With r2SCAN, we obtain for the substitutional Ag-F pair (both on Cu sites) in Cu (space group Fm$\bar{3}$m) (108-site supercell, 2.82 Å apart, on lattice sites 2.53 Å apart, sharing no host neighbours) a nearest F–Cu separation of 2.23 angstrom and a displacement of F from the ideal lattice site of 0.49 angstrom.